With r²SCAN, we obtain for a neutral Cs vacancy (5-fold site) in Cs2BeO2 (space group C2/m) (30-atom cell) an average outward relaxation of the first-neighbor shell around the defect of 0.127 angstrom and a largest displacement magnitude among host-lattice atoms of 0.379 angstrom. Calculations on LaAu₁₀Ag₂ (space group #2) with r²SCAN yield a mean density of states in a window of roughly ±0.4 eV centred on EF of 0.283 states/eV per atom. With GGA-PBEsol, we obtain for Mo₃WS₆ (space group #6) an E_form of -0.78 eV/atom. Calculations on the point defect N_P in K₃CaHP₂O₈ (space group #12) (substituted fraction x = 1/8) with mBEEF yield a calculated largest energy gap near the Fermi level of 5.364 eV and a calculated E_gap (HOMO-LUMO) of 5.364 eV. With HISS, we obtain for the point defect Co_Pt (next to 4 Cu and 8 Pt) in Pt₆CuSb (space group #123) (substituted fraction x = 1/24) (remark: doubtful) a total magnetic moment per cell of 4.204 Bohr magnetons. Calculations on Hf4ZnGa (space group P4/mcc) with GGA-PBEsol yield a frequency of the lowest Γ-point optical mode (negative values denote imaginary frequencies) of 76.85 cm^-1. With GGA-PBEsol, we obtain for the neutral point defect Ni_Ti in Ti₂NiZn₅ (space group #139) (32-atom simulation cell) a mean density of states in a window of roughly ±0.4 eV centred on EF of 0.642 states/eV per atom and a DOS spin polarization near EF of -2.28 %. Calculations on Y substituting for U in UReB3 (space group P63/mmc) (1 in 6) with TM yield a mean density of states in a window of roughly ±0.4 eV centred on EF of 0.513 states/eV per atom. With r²SCAN, we obtain for the (010) surface plane of Ga₅PAs₂Sb₂ (space group #8) (8.2 Å thick layer) an E_vac − E_VBM of 5.08 eV. Calculations on Mg3La3IrPd2 (space group P-62m) with r²SCAN yield a mean density of states in a window of roughly ±0.2 eV centred on EF of 0.648 states/eV per atom. Calculations on Hf2InN (space group R-3m) with HSE yield a mean density of states in a window of roughly ±0.4 eV centred on EF of 0.312 states/eV per atom. With PET-OMat-S (machine-learned potential), we obtain for the neutral point defect C_N (site 4 of 5) in Hf₅TiCN₅ (space group #6) (24-atom supercell, referenced to the pure elements) a formation enthalpy of 1.36 eV. With r²SCAN, we obtain for Y₂₅Sb₅Se₁₈Cl₂ (space group #5) (near pair) a mean density of states in a window of roughly ±0.4 eV centred on EF of 0.480 states/eV per atom. With rMS-RPBEl, we obtain for Sc₄TeSe₃ (space group #221) a calculated band gap Eg of 0.00 eV. Calculations on the (100) surface plane of UIr₂Ge₂ (space group #129) (8.3 Å thick layer) with GGA-PBEsol (remark: not the ground state) yield an average nearest-neighbour interatomic distance of 2.533 angstrom, a vertical distance between the film's topmost and bottommost nuclei of 6.968 angstrom and a minimum interatomic distance of 2.420 angstrom. With GGA-PBEsol, we obtain for the neutral point defect Si_Ga (4-fold site) in La₂Au₄Ga₃Si (space group #115) (30-atom simulation cell) a mean density of states in a window of roughly ±0.4 eV centred on EF of 0.490 states/eV per atom.